{"formula": "tetragonal CaHfN2", "sg": "I41/amd", "xc": "PET-MAD-S 1.6 (machine-learned potential)", "remark": "without LO-TO splitting", "maximum zone-center phonon frequency (no LO-TO splitting) [1/cm]": 561}
{"formula": "tetragonal AgSe4SiTl", "sg": "I-4", "xc": "DFT-PBEsol", "remark": "without LO-TO splitting", "maximum zone-center phonon frequency (no LO-TO splitting) [1/cm]": 401}
{"formula": "monoclinic C8H8BrNO2", "sg": "P21", "case": "at 4 GPa", "xc": "MACE-MPA-0+D3(BJ) (machine-learned potential)", "remark": "without LO-TO splitting", "maximum zone-center phonon frequency (no LO-TO splitting) [1/cm]": 3484}
{"formula": "cubic CdRh7", "sg": "Fm-3m", "xc": "GFN1-xTB (tight binding)", "remark": "without LO-TO splitting", "maximum zone-center phonon frequency (no LO-TO splitting) [1/cm]": 205}